Formula & Case & Theory & Remark & O K-edge XAS peak cross-section (1st of 2 peaks) [Mb] & O K-edge XANES peak height (absolute cross section, 2nd of 2 peaks) [Mb] \\
\hline
amorphous InGaZnO4 of low density (4.75 g/cm³) & O atom (neighbours Ga at 1.86 Å (which has 4 O), Ga at 1.95 Å (4 O), In at 2.05 Å (5 O)), defect-free, quenched sample 1, 1 eV broadening, energy scale calibrated to ZnO's measured peak & r²SCAN with half a core hole & not checked against measurements; a learned potential made the glass & 1.18 & 1.11 \\